a-SiO₂ surface at a coverage of 4.1 OH/nm², band of the rock of CH3 bonded to C (mixed with the rock of CH3 bonded to N; the 2nd highest in wavenumber of 4 such; 4 modes per cell) at the reacting site after the step O-H* + Hf(NEtMe)4 → O-Hf(NEtMe)3* + HNEtMe, 1.5 nm² cell; r2SCAN+rVV10 (remark: such values missed their lab check in r2SCAN+rVV10; one small patch, and a learned potential made the glass; the product may have lower forms); intensity-weighted harmonic frequency ΣI_iω_i/ΣI_i 1082 cm⁻¹; vibrational wavenumber in the harmonic approximation with hydrogen exchanged for deuterium 882 cm⁻¹
β-Si3N4(0001) with 6.0 NH2 and 6.0 NH per nm², band of the Si-N stretch of NH2 bonded to Si (mixed with the motion of the slab's own bonds; one mode per cell) at the reacting site before the step N-H* + Si(nPr)Cl3 → N-Si(nPr)Cl2* + HCl, 1.5 nm² cell; rev-vdW-DF2 (remark: such values missed their lab check in r2SCAN+rVV10); harmonic frequency ω 815 cm⁻¹
silicon, defect pair of a substitutional gallium impurity and a hydrogen interstitial, charge 0, Cs symmetry, local vibrational mode: the highest of 2, mainly a stretch of Si-H; HSE06 at r2SCAN's lattice (remark: rough, as the stretch pulls hard on its neighbours); harmonic wavenumber for a supercell of 64 lattice sites with single-k-point sampling 2217 cm⁻¹